First-principles data

Formula, Symmetry, System, Theory, Remark, Result
Cs3SO4Br, P-43m, -, r2SCAN meta-GGA, -, electron effective mass 0.49 m₀
La-Pd-Cu-Li compound LaPdCuLi, R3m, -, DFT (PBEsol), -, heat of formation -0.35 eV atom⁻¹
C22H18O2, P-1, under 2 GPa, SG4, doubtful, hole effective mass (harmonic mean over directions) 3.634 m₀
Fe4Sb4Se3S, P1, under 20 GPa, r2SCAN meta-GGA, -, maximum distance from S to its first-shell neighbors 2.195 angstrom; (V − V_0)/V_0 -11.61 %